First-principles data

Within PBEsol, BaCdAsH [P4/nmm] (on the lattice of BaMgAsH) is found to have a wavenumber of the lowest-lying optical phonon at the Brillouin zone centre (negative if imaginary) of 63.64 cm^-1.
Within PBEsol, ordered Sc$_{0.5}$Al$_{0.25}$Ga$_{0.25}$N [C2/m] ((001) in-plane biaxial strain of -1.2%) is found to have a wavenumber of the lowest-lying optical phonon at the Brillouin zone centre (negative if imaginary) of 160.4 cm^-1, a direction-averaged optical dielectric constant of 8.413 and a static refractive index n(0) averaged over directions of 2.901.
Within HSE06, α-Mg$_{2}$C$_{3}$ (+6.75% shear, axes [001] and [010]) is found to have a calculated lowest direct bandgap of 3.531 eV.
ZnHg4Te5 [R3m] was studied in PBEsol, where its V/N equals 33.2 A^3/atom.
Li2Mg2AsP [P-4m2] (1 + 1 superlattice) was studied in PET-OMAD-S (machine-learned potential), where its mean κ$_{lat}$ (T = 300 K) equals 5.758 W/m-K, its κ$_{L}$ (⊥ c, 300 K) equals 5.978 W/m-K, its lattice thermal conductivity in the c direction at 300 K equals 5.320 W/m-K and its orientation-averaged phonon thermal conductivity at 300 K for isotopically pure material equals 5.840 W/m-K.
AgAuS$_{2}$ [C2/m] was studied in r²SCAN+D3(BJ), where its calculated energy gap equals 0.00 eV.
Hf$_{2}$GeN$_{4}$ [I$\bar{4}$2d] (+2.4% strain along [001], no Poisson relaxation) was studied in r2SCAN, where its static dielectric constant ε$_{0}$ equals 26.9.
Within PBEsol, Zr$_{4}$Al$_{7}$B [P$\bar{6}$m2] is found to have a V/N of 16.9 A^3/atom.
Al4P2AsSb [P-42m] was studied in r2SCAN, where its E$_{form}$ equals -0.54 eV per atom.
LaMoN3 [Pmc21] (+1.6% uniaxial strain along [010], other dimensions held) was studied in r2SCAN, where its static dielectric constant ε$_{0}$ equals 130.8.
W$_{2}$RuPt [Cmmm] was studied in PBEsol, where its E$_{form}$ equals -0.13 eV per atom.
Within PET-OMat-S (machine-learned potential), HfAl7 [Fm-3m] (remark: without LO-TO splitting) is found to have a maximum zone-center phonon frequency (no LO-TO splitting) of 318 cm^-1.
Within PBEsol, ordered Cd$_{0.25}$Hg$_{0.5}$Mg$_{0.25}$Te [I$\bar{4}$] is found to have an elastic stiffness coefficient c$_{13}$ of 34.79 GPa, an elastic stiffness coefficient c$_{33}$ of 51.01 GPa, an elastic stiffness coefficient c$_{44}$ of 18.91 GPa, a ν$_{VRH}$ of 0.350, a longitudinal sound velocity v$_{l}$ (polycrystalline) of 3.009 km/s and an aggregate shear-wave velocity V$_{S}$ of 1.443 km/s.
D019 WIr$_{3}$ was studied in optB86b-vdW (remark: doubtful), where its N(E) within ~0.2 eV of E$_{F}$ equals 0.626 states/eV per atom.
Within HSE06+BSE, Ca$_{3}$MoO$_{6}$ [C2/m] is found to have a lowest direct exciton binding energy of 1.337 eV and a photon energy of the first optically allowed exciton resonance of 3.054 eV.
Within PBEsol, B2 CoGa [Pm$\bar{3}$m] (remark: without LO-TO splitting) is found to have a maximum zone-center phonon frequency (no LO-TO splitting) of 244 cm^-1.